Compound & Case & Functional & Remark & Infrared band strength per cell for out-of-plane polarisation [km/mol] \\
\hline
α-cristobalite SiO2(101) with 4.9 single silanols per nm² & band of the umbrella of CH3 bonded to C (6 modes per cell) at the reacting site after the step O-H* + Hf(OiPr)4 → O-Hf(OiPr)3* + iPrOH, 1.6 nm² cell & rev-vdW-DF2 & not checked against measurements; the product may have lower forms & 19 \\